W (space group Im-3m), atomic Cl adsorbate on the (110)-oriented surface, unreconstructed, with the step along [1-11], on the vicinal (5 4 -1) surface with terraces 11.6 Å wide, one Cl per 8.2 Å of step, with Cl at the step, bonded to 2 W of the step's edge by PBEsol (remark: not checked against measurements) -> relative energy ΔE with respect to the most favorable terrace site -0.54 eV